Computed values

According to HSE06 on r2SCAN geometries, an O atom (bonded to 2 Ga and 1 Zn; 2.91 Å from the defect) at an O vacancy (charge 0; the missing O was bonded to 2 Ga and 1 Zn; nearest metals Ga at 1.5 Å, Ga at 1.6 Å, Zn at 1.9 Å, Zn at 3.1 Å and Ga at 3.7 Å) in amorphous InGaZnO4 of low density (5.24 g/cm³) (remark: such values missed their lab check; a learned potential made the glass) has a ¹⁷O quadrupolar coupling constant C_Q of 5.67 MHz.

At the HSE06 on r2SCAN geometries level, an O atom (bonded to 2 In and 2 Zn at 1.99 to 2.24 Å) in amorphous In-Ga-Zn-O (In:Ga:Zn = 1:3:2) (non-defective cell, melt-quench realization 5) (remark: such values missed their lab check; a learned potential made the glass) shows a ¹⁷O quadrupolar coupling constant C_Q of 2.09 MHz.

At the HSE06 on r2SCAN geometries level, an O atom (neighbours Zn at 1.98 Å (which has 3 O), In at 2.08 Å (6 O), In at 2.16 Å (6 O); 3.37 Å from the defect) at an O vacancy (charge 0; the missing O was bonded to 1 In and 2 Zn; nearest metals In at 1.8 Å, Zn at 1.8 Å, Zn at 2.2 Å, Zn at 2.8 Å and In at 3.4 Å) in amorphous In-Ga-Zn-O (In:Ga:Zn = 1:1:2) (remark: such values missed their lab check; a learned potential made the glass) shows a ¹⁷O quadrupolar coupling constant C_Q of 3.31 MHz and an EFG asymmetry parameter η of 0.78.

At the HSE06 on r2SCAN geometries level, an O atom (bonded to 3 In; to 3 In and 1 Zn without the defect; 3.46 Å from the defect) at interstitial H (charge -1; as H on metal; nearest metals In at 1.8 Å, In at 2.5 Å, In at 2.9 Å, Zn at 3.3 Å and Zn at 3.5 Å) in amorphous In-Ga-Zn oxide (In:Ga:Zn = 4:1:1) (remark: such values missed their lab check; a learned potential made the glass; usually not the lowest form at this charge; includes a lasting rearrangement of the glass) shows a ¹⁷O quadrupolar coupling constant C_Q of 5.15 MHz.

At the r2SCAN level, an O atom (bonded to 2 In and 1 Ga; 2.69 Å from the defect) at an O vacancy holding two H (charge +2; as one H on metal and a hydroxyl; the missing O was bonded to 2 In and 2 Zn; nearest metals Zn at 1.9 Å, In at 2.2 Å, In at 2.2 Å, Zn at 2.6 Å and Zn at 3.5 Å) in amorphous In-Ga-Zn oxide (In:Ga:Zn = 2:1:1) (remark: such values missed their lab check; a learned potential made the glass) shows a ¹⁷O quadrupolar coupling constant C_Q of 5.00 MHz and an EFG asymmetry parameter η of 0.66.

At the LAK on r2SCAN geometries level, an O atom (bonded to 4 In; 3.30 Å from the defect) at an O vacancy holding one H (charge -1; as H on metal; the missing O was bonded to 3 In; nearest metals In at 1.8 Å, In at 1.9 Å, In at 2.2 Å, In at 3.5 Å and In at 3.5 Å) in amorphous In2O3 (remark: such values missed their lab check; a learned potential made the glass; it may ionize in a larger cell; metals trap two of the electrons, and in HSE06 such forms are almost never as stable as charge +1) shows a ¹⁷O quadrupolar coupling constant C_Q of 2.34 MHz.

At the LAK on r2SCAN geometries level, an O atom (of a hydroxyl; neighbours Zn at 2.03 Å (which has 5 O), Zn at 2.10 Å (4 O), In at 2.23 Å (5 O); H at 0.976 Å; 0.98 Å from the defect) at interstitial H (charge +1; as a hydroxyl; nearest metals Zn at 2.5 Å, Zn at 2.6 Å, In at 2.8 Å, Zn at 2.9 Å and Zn at 3.0 Å) in amorphous In-Ga-Zn-O (In:Ga:Zn = 2:1:2) (remark: such values missed their lab check; a learned potential made the glass) shows a ¹⁷O quadrupolar coupling constant C_Q of -6.35 MHz and an EFG asymmetry parameter η of 0.31.

According to HSE06 on r2SCAN geometries, an O atom (bonded to 3 In and 1 Ga; 3.53 Å from the defect) at an O vacancy (charge 0; the missing O was bonded to 3 In and 1 Ga; nearest metals Ga at 1.6 Å, In at 1.9 Å, In at 2.4 Å, In at 2.5 Å and In at 3.7 Å) in non-crystalline In-Ga oxide of metal composition In:Ga = 3:1 (remark: such values missed their lab check; a learned potential made the glass) has a ¹⁷O quadrupolar coupling constant C_Q of 2.03 MHz.